Computed values

Compound; Symmetry; Case; Method; Remark; Result
HfO2; Pca21; La on Hf's site, charge +2, spin 3/2, about C1 symmetry, nucleus: O with 3 Hf at 2.14 to 2.27 Å and 1 O at 2.29 Å, with the most spin; DFT-HSE06; "a lower, rearranged state exists; the ground state is unsure; the defect's images may have set the spin's place; the electron may be partly the host's own"; "¹⁷O isotropic hyperfine coupling constant -19.5 MHz; axial component of the ¹⁷O hyperfine tensor, (A∥ − A_iso)/2 -31.3 MHz; e²qQ/h for ¹⁷O -9.06 MHz; η 0.05; integrated spin magnetization in the atom's Voronoi volume 0.604 electrons; s-orbital spin population in the atom's PAW sphere 0.012 electrons"
alpha-aluminum oxide; R-3c; Ir_Al center, charge -1, spin 1/2, about C1 symmetry, nucleus: O with 4 Al at 1.80 to 2.02 Å, 4.3 Å from the atom with the most spin; DFT-HSE06; -; "¹⁷O isotropic hyperfine coupling constant -5.71 MHz; axial component of the ¹⁷O hyperfine tensor, (A∥ − A_iso)/2 -0.71 MHz; integrated spin magnetization in the atom's Voronoi volume 0.004 electrons; s-orbital spin population in the atom's PAW sphere 0.001 electrons; spin-up minus spin-down p occupation in the atom's PAW sphere 0.003 electrons"